the surface reaction CH$_2$C(C)C(CH$_3$)CO_ads → CHC(C)C(CH$_3$)CO_ads + H_ads on single-crystal Ru(10$\bar{1}$5) was studied in RPBE//rev-vdW-DF2 (remark: the barrier may be far too high, as the path may not begin at the reactant's lowest pose), where its barrier height from the adsorbed reactant to the transition state equals 0.67 eV.